Simulation summary

Calculations on TiCuAl2 (R3m) with PET-OMat-S (machine-learned potential) yield a bulk elastic modulus of 101 GPa.

Calculations on B3 Ga1 N3 P1 (No. 25) with PBE+D3(BJ) yield a heat of formation of -0.36 eV atom⁻¹.

Calculations on Mo1 N2 W1 (No. 25) ([010] axis strained by +1.5%, remaining dimensions unchanged) with r2SCAN+rVV10 yield a calculated band gap E_g of 0.00 eV.

With r²SCAN, we obtain for Ba1 O6 Pb1 Ti2 (No. 99) a volume per atom of 12.9 A^3/atom.

With LDA, we obtain for Mg1 O2 Zn1 (No. 8) ([100] axis strained by +1.5%, remaining dimensions unchanged) a CBM effective mass of 0.25 m₀.

Calculations on BaCaHf2O6 (P4mm) (P4mm order with 33% unlike pairs) with optB88-vdW (remark: doubtful: it includes the strain energy of another functional's geometry) yield a heat of formation of -3.66 eV atom⁻¹.

With r²SCAN, we obtain for a 2D sheet of Br2 Mg1 an IP of 7.61 eV.

Calculations on Ni2 O4 Ti1 (No. 227) with PBE yield a hole effective mass m_h* harmonically averaged over directions of 1.751 m₀ and a maximum site-projected spin moment of 1.517 μ_B.

Calculations on S5 Se3 Sn4 (No. 8) ((100) plane strained biaxially by -3%) with PBEsol yield a volume per atom of 23.5 A^3/atom.

With LDA, we obtain for ZnTiO2Cl2 (Pmm2) (on the lattice of CdTiO2Cl2) a calculated band gap E_g of 2.04 eV.

Calculations on B4 Co1 Fe3 (No. 6) ((001) plane strained biaxially by -1.5%) with PET-OMat-S (machine-learned potential) yield an E(ε) − E(0) of 4.965 meV per atom and an average in-plane stress (tensile positive) of -6.759 GPa.

Calculations on As1 Sb1 Si1 Zn1 (No. 160) ((0001) biaxial strain, ε_∥ = +1%, ε_⊥ = 0) with PBE+D3(BJ) yield a near-Fermi-level density of states (DOS, window half-width ≈ 0.2 eV) of 0.325 states/eV per atom and a mean Fermi velocity ⟨v_F⟩ of 4.314 10⁵ m/s.